First-principles data

| Formula | System | Functional | Remark | Result |
|---|---|---|---|---|
| elementary step CH3CH2C(O)CHCCHCHCH* + * → CH3CHC(O)CHCCHCHCH* + H* on Ru(0001) | - | r²SCAN+rVV10//rev-vdW-DF2 | not checked against measurements | reaction energy at infinite separation of the adsorbed species -0.67 eV |
| the reaction SiH* → H* + Si* on Mo(321) | - | r²SCAN+rVV10//rev-vdW-DF2 | not checked against measurements | reaction energy at infinite separation of the adsorbed species -0.74 eV |
| organosilicate glass (SiCOH) with one methyl group to each Si (modelled as Si22C22O33H66) | reaction Si-CH3 + NH3 → Si-NH2 + CH4 of one molecule with one Si-CH3 bond, lowest found in a search over such bonds | r²SCAN+rVV10 | this method missed its lab check on reaction energies; the glass is a bond-switching model | energy of reaction (referenced to the free gas and pristine glass, with the byproduct desorbed to the gas phase, negative when favorable) -0.80 eV |
| surface decomposition of SiClF* to SiF* + Cl* on the Si termination of NbSi2(10-12) | - | RPBE//rev-vdW-DF2 | not checked against measurements | reaction energy at infinite separation of the adsorbed species -0.62 eV |
| elementary step CH3CHC(O)CHCCC* + * → CH2CHC(O)CHCCC* + H* on Ir(211) | - | optB88-vdW//rev-vdW-DF2 | not checked against measurements | reaction energy at infinite separation of the adsorbed species -0.43 eV |
| native oxide of Co metal (wurtzite CoO(0001) model, 5.7 bridging OH groups per nm²) | reaction O-H* + Ru(dmbd)(CO)3 → O-Ru(CO)3(dmbd·H)* (Ru(dmbd)(CO)3 = tricarbonyl(2,3-dimethylbutadiene)ruthenium), 1.40 nm² supercell | HSE06-D3(BJ)//r²SCAN+rVV10 | not checked against measurements | energy change from isolated reactants to adsorbed products, surface annealed -0.58 eV |
| amorphous HfO2 surface with an OH density of 6.7 nm⁻² | reaction O-[C4H12NSi]* + HfCp2Cl2 → O-Hf(C5H5)2Cl* + [C4H12NSi]Cl (HfCp2Cl2 = dichlorobis(cyclopentadienyl)hafnium) at a full inhibitor layer of bis(dimethylamino)dimethylsilane (bound by SiMe2(NMe2)2 + H* → SiC4H12N* + C2H7N; 1.7 per nm²), less one molecule per cell,, 1.19 nm² supercell | r²SCAN+rVV10 | not checked against measurements; one patch of a glass that a learned potential made | energy of the adsorbed products relative to the separated reactants 0.83 eV; reaction energy from the separated reactants to the separated products 0.75 eV |
| MoNCl3* → MoNCl2* + Cl* on the Mo/N-terminated β-Mo2N(001) surface | - | r²SCAN+rVV10//rev-vdW-DF2 | this method puts whole depositions too far uphill | reaction energy at infinite separation of the adsorbed species 0.20 eV |
| surface decomposition of COOH* to CO2* + H* on the Si termination of TaSi2(10-12) | - | r²SCAN+rVV10//rev-vdW-DF2 | not checked against measurements; the surface itself rearranges | reaction energy at infinite separation of the adsorbed species -0.18 eV |
| reaction HMe-amd* → Me-amd* + H* on Al/Ir-terminated IrAl(110) | HMe-amd: N,N'-dimethylacetamidine, Me-amd: N,N'-dimethylacetamidinate | r²SCAN+rVV10//rev-vdW-DF2 | not checked against measurements | reaction energy at infinite separation of the adsorbed species -0.62 eV |
| MoF* + H* → Mo* + HF* on Mo3Si (110), Si-terminated surface | - | optB88-vdW//rev-vdW-DF2 | this method puts whole depositions too far uphill | reaction energy at infinite separation of the adsorbed species 1.50 eV |
| amorphous Al2O3 surface with an OH density of 7.2 nm⁻² | reaction O-H* + AlMe3 → O-AlMe2* + CH4 (AlMe3 = trimethylaluminium) at a full inhibitor layer of acetic acid (bound by AcOH + OH* → C2H3O2* + H2O; 5.4 per nm²), less one molecule per cell,, 1.11 nm² supercell | optB88-vdW//r²SCAN+rVV10 | not checked against measurements; one patch of a glass that a learned potential made; the reference layer relaxed to a lower form; the slab has a lower form | energy of the adsorbed products relative to the separated reactants -2.45 eV; reaction energy from the separated reactants to the separated products -2.29 eV |
| the reaction CH3CH(CH3)NCHCNCH(CH3)CH3* → CH3CH(CH3)NCHC* + CH3CH(CH3)N* on Si-terminated CoSi2(111) | - | r²SCAN+rVV10//rev-vdW-DF2 | not checked against measurements | reaction energy at infinite separation of the adsorbed species 0.54 eV |
| SiCl3F(a) → SiCl3(a) + F(a) on the (110) face of CsCl-prototype RuSi terminated by both Ru and Si | - | rev-vdW-DF2 | not checked against measurements | reaction energy at infinite separation of the adsorbed species -0.66 eV |
| H loss from cyclic C(CH2CH3)(SiH3)CHCHCHCH* to cyclic C(CH2CH3)(SiH2)CHCHCHCH* and adsorbed H on Si-terminated NiSi2(111) | - | rev-vdW-DF2 | not checked against measurements | reaction energy at infinite separation of the adsorbed species -0.75 eV |
| dissociation of adsorbed Al(CH3O)(CH3) into adsorbed Al(CH3O) and CH3 on the Al-terminated Al3Ta(110) surface | - | r²SCAN+rVV10//rev-vdW-DF2 | this method puts whole depositions too far uphill | reaction energy at infinite separation of the adsorbed species 1.09 eV |